Calculated properties

r2SCAN run on La2Pd4Pt2Al (space group C2/m, monoclinic) finished: lattice parameter along the a axis = 9.877 angstrom, unit cell dimension b = 5.757 angstrom, c = 6.222 angstrom, theoretical density = 10.86 g/cm^3, nearest-neighbor distance averaged over all atoms = 2.620 angstrom, lattice angle β of the conventional cell = 104.3 degrees
LDA run on LiF2H (space group R-3m, rhombohedral), (11-20) in-plane biaxial strain of +4.5%, no out-of-plane cell relaxation finished: total energy per atom referenced to zero strain = 15.90 meV atom⁻¹, mean in-plane stress (negative in compression) = 7.321 GPa
r2SCAN run on NbIr2 (space group C2/m, monoclinic), same cell size and shape as CrIr2 finished: nearest-neighbor distance averaged over all atoms = 2.604 angstrom, avg. NN distance at the Nb site (12 neighbors) = 2.662 angstrom
rVV10 run on NbRu2Al6 (space group Fmmm, orthorhombic) finished: electronic density of states near the Fermi level (within about 0.2 eV) = 0.800 states/eV per atom, electron spin polarization in an energy window around EF = -1.91 %, maximum atom-resolved spin moment = 0.380 Bohr magnetons
DD-r2SCANH run on KAlSe2 (space group I-42d, tetragonal) finished: calculated Eg (direct) = 4.574 eV
PBEsol run on MgCdCoAs2O8 (space group P1, triclinic), under biaxial strain of +1.6% in the (001) plane (remark: doubtful) finished: effective mass of electrons = 7.29 m_e
GFN1-xTB (tight binding) run on Pb2Te3 (space group C2/c, monoclinic) (remark: doubtful: it relaxed to a cell whose proportions differ from the given one's by over 8%; without LO-TO splitting) finished: maximum zone-center phonon frequency (no LO-TO splitting) = 196 cm-1
PBEsol+SOC run on HfFeAs (space group P-62m, hexagonal), same cell size and shape as NbFeAs finished: electronic density of states near the Fermi level (within about 0.2 eV) = 0.705 states/eV per atom
r2SCAN run on Cu6GaSb (space group Pmm2, orthorhombic), at 10 gigapascals finished: longest Ga bond length in the first coordination shell = 2.667 angstrom, volume change = -6.460 %
HSEsol run on bismuth sulfobromide (space group P3m1, trigonal) finished: calculated electronic band gap = 2.22 eV [expt.: BiSBr (SbSI type, Pnma): band gap = 1.88 eV]
LDA run on Sr2ZnF6 (space group I4/mmm, tetragonal) (remark: doubtful) finished: directional harmonic mean hole mass ⟨1/mh*⟩⁻¹ = 4.629 m_e
PET-OMat-S (machine-learned potential) run on Al4N3P (space group Cm, monoclinic) finished: ΔHf = -0.98 eV atom⁻¹
rSCAN run on C16 Al2Cu (remark: doubtful: it includes the strain energy of another functional's geometry) finished: ΔHf = -0.16 eV atom⁻¹ [expt.: formation enthalpy = -40.2 kJ/mol (θ)]
PBEsol run on InCoS2 (space group R-3m, rhombohedral) finished: volume = 18.2 Å³/atom
PBEsol+DMFT run on VSi4C4Sn (space group Cm), on the lattice of PbSi4C4Sn finished: largest lasting magnetic moment of any d shell in the paramagnetic regime = 1.020 Bohr magnetons, maximum short-time (τ = 0) d-shell moment = 2.024 Bohr magnetons
r2SCAN run on Au8Zn2Tl (space group C2/m, monoclinic) finished: volume = 18.1 Å³/atom